{"formula": "HfSiO4", "sg": "I41/amd", "case": "vacancy of Hf next to interstitial H, charge 0, spin 1/2, about C1 symmetry, nucleus: Hf with 8 O at 2.11 to 2.26 Å, 4.59 Å from the atom with the most spin", "xc": "PBEsol on HSE06 geometries", "remark": "this charge is never the stable one; the isotropic part lacks core polarization", "Hf-177 isotropic HFCC [MHz]": -1.76, "¹⁷⁷Hf anisotropic hyperfine parameter b (A∥ = a + 2b) [MHz]": -0.08}